- gaseous SiCl2(NH2)2, name: diaminodichlorosilane: B2GP-PLYP-D3(BJ)//ωB97X-D3(BJ) (remark: not checked against measurements; the ion is at best metastable) adiabatic electron affinity Eea -0.19 eV, VDE of the anion 2.10 eV
- the 180° domain wall on (100) in polar orthorhombic (Pca21) HfO2, with the tetragonal pattern kept and the polar layers in register, strained across the polar axis by 0% along a and +3% along b: HSE06 on r2SCAN+rVV10 geometries (remark: not checked against measurements) domain-wall energy 158 mJ/m², wall-migration barrier for the entire wall advancing one step, each O staying in its own cation tetrahedron 137.3 mJ/m²
- clean W(110), reaction Ta(NtBu)(NMe2)3 → Ta(NtBu)(NMe2)2* + NMe2* (Ta(NtBu)(NMe2)3 = (tert-butylimido)tris(dimethylamido)tantalum), 1.13 nm² cell: RPBE//r2SCAN+rVV10 (remark: r2SCAN+rVV10 missed its lab check on barriers) barrier height measured from the adsorbed state 0.13 eV, apparent barrier (transition state vs. separated reactants) -0.19 eV
- a-Al2O3 with a surface OH coverage of 7.2 per nm², reaction [CHO2]* + MoO2Cl2 → Cl* + [CHO2]MoO2Cl* at a full inhibitor layer of HCOOH (bound by HCOOH + OH* → CHO2* + H2O; 4.5 per nm²), less one molecule per cell,, 1.11 nm² cell, gas at 10 Pa: transition-state theory on ωB97M-V//r2SCAN+rVV10 (remark: not checked against measurements; one patch of a glass that a learned potential made; other bonds change too; the product can fall back, so it assumes a further step that takes 1 s; the slab has a lower form; with estimated vibrations) log10 of the net rate per site in s⁻¹ at 250 °C, ignoring competing reactions -8.1, log10 of the net rate per site in s⁻¹ at 400 °C, ignoring competing reactions -9.3, log10 of the net rate per site in s⁻¹ at 550 °C, ignoring competing reactions -10.0
- c-BAs, point defect Na_i, in the lowest form on its migration path: r²SCAN (remark: not checked against measurements) relaxation volume in charge state +1 with the Fermi level at the valence band maximum 17.3 Å3, relaxation volume of the defect with charge +1, electron chemical potential at the CBM 16.2 Å3
- Zr(NEtMe)4 adsorbed on Si0.5Ge0.5(100)-(2×1), with one Cl on each dimer atom, coverage 0.41 per nm², intact: r2SCAN+rVV10 (remark: the gap nearly closes, so it's sensitive to the cell and method; one random arrangement of the alloy) Q_Bader(adsorbate), net 0.08 e, shift in the local vacuum level above the surface upon adsorption -0.13 eV
- anatase (TiO2), point defect Bi_Ti, in its lowest form at each charge: HSE06 (remark: an unsure charge correction; not checked against measurements) formation energy relative to the unstrained crystal at +1.5% hydrostatic volume strain, charge +1, Fermi energy at the valence band edge -223 meV, formation enthalpy change of the defect in charge state +1 with +2% equibiaxial strain in the (001) plane, Fermi energy at the valence-band edge -194 meV, ΔE^f (q = +1, EF = Ev, σ ∥ [100], ε = +1%) -35 meV
- amorphous Si2N2O with 1.7 NH2, 3.4 OH and 3.4 NH per nm², C atom (in C2H4O; bonded to 3 H and C) of reacted MeCHO (turned into C2H6NO (with NH2 from the slab, on Si)), coverage 0.85 per nm²: r2SCAN ΔSCF on r2SCAN+rVV10 geometries (remark: not checked against measurements; one small patch, and a learned potential made the glass; the surface is metastable, as it has a lower form; other products may be lower) core-level C 1s binding-energy shift (relative to C bonded to 3 H and C in gaseous MeCHO) -1.33 eV, initial-state part of the C 1s shift (relative to C bonded to 3 H and C in gaseous MeCHO) -0.28 eV, final-state (screening) part of the C 1s shift (relative to C bonded to 3 H and C in gaseous MeCHO) -1.05 eV